Computed values

Formula & Symmetry & System & Theory & E_vac − E_CBM [eV] \\
\hline
InAl4Sb5 & Imm2 & (100) surface, 8.9 Å film & DFT-PBE & 4.0 \\